Simulation summary

r2SCAN+rVV10 predicts that wurtzite Al0.67Sc0.33N with 16.7% B on the cation sublattice ((0001) film at 0% biaxial strain, one quasi-random Al24Sc16B8N48 cell, single domain) has a piezoelectric tensor component e33 at fixed internal coordinates of -0.44 C/m2, an e33 − e33^(0), with e33^(0) the clamped-ion term of 2.94 C/m2 and an elastic constant C33 without internal-strain relaxation of 389 GPa.
scalar-relativistic r2SCAN predicts that an isolated system of one neutral nitrogen atom and one neutral iridium atom (lowest electronic state found, spin-unrestricted) has a difference between the numbers of majority- and minority-spin electrons at 0.2 Å of 2, a difference between the numbers of majority- and minority-spin electrons at 0.25 Å of 2, a difference between the numbers of majority- and minority-spin electrons at 0.3 Å of 2, a difference between the numbers of majority- and minority-spin electrons at 0.35 Å of 2, a difference between the numbers of majority- and minority-spin electrons at 0.4 Å of 2 and a difference between the numbers of majority- and minority-spin electrons at 0.45 Å of 2.
As measured, Si2 Ti1 (Fddd) has a formation enthalpy of -42.9 kcal/mol (orthorhombic). optB86b-vdW on r2SCAN geometries gives Si2 Ti1 (Fddd) a formation energy per atom of -0.55 eV per atom.
r2SCAN+rVV10 gives tetragonal (P4mm) PbTiO3(001) sandwiched between short-circuited Al(001) electrodes (17 cation planes thick, ending in PbO, fcc Al strained to fit the film, abrupt single-domain model, planes counted from the interface that the polarization points away from) (remark: not checked against measurements) an out-of-plane polar off-centering of cations relative to anions in cation plane 13 of 0.45 Å, an out-of-plane polar off-centering of cations relative to anions in cation plane 14 of 0.33 Å, an out-of-plane polar off-centering of cations relative to anions in cation plane 15 of 0.45 Å, an out-of-plane polar off-centering of cations relative to anions in cation plane 16 of 0.33 Å and an out-of-plane polar off-centering of cations relative to anions in cation plane 17 of 0.48 Å.
rev-vdW-DF2//r2SCAN+rVV10 predicts that the reaction Al* + 3 F* + 2 Sn(acac)2(g) → Al vacancy + AlF(acac)2(g) + 2 SnF(acac)(g) at a top Al atom (originally bonded to 5 F) on glassy AlF3 (1.39 nm² cell) (remark: r2SCAN+rVV10 missed its lab check on which materials etch; one site of one small amorphous model) has an overall reaction energy per removed atom of 2.30 eV.
DFT (r2SCAN) gives polar orthorhombic (Pca21) HfO2 ((001) film at +1% biaxial strain, uniform polarization reversal through the tetragonal structure) (remark: not checked against measurements) a ΔEsw (switching barrier) of 85.0 meV per formula unit and a Psp (half the switching charge along c) of 48.4 μC/cm2.
RPBE//r2SCAN+rVV10 predicts that the reaction Y(hfac)2* + F* + Hhfac(g) → Y(hfac)3* + HF(g) at a top Y atom (originally bonded to 8 F) on (010) YF3 surface (1.66 nm² cell) (remark: not checked against measurements; a state may be metastable; crowded by its periodic images) has a reaction energy of the ligand uptake step of 2.34 eV.
scalar-relativistic LDA gives an isolated pair of neutral S and W atoms (lowest electronic state found, head-on collision, by centre-of-mass energy) (remark: not checked against measurements; lacks spin-orbit coupling, which matters here) a distance of closest approach at 1 eV of 1.590 Å, a distance of closest approach at 3 eV of 1.549 Å, a distance of closest approach at 10 eV of 1.447 Å, a distance of closest approach at 30 eV of 1.284 Å, a distance of closest approach at 100 eV of 1.039 Å and a distance of closest approach at 300 eV of 0.812 Å.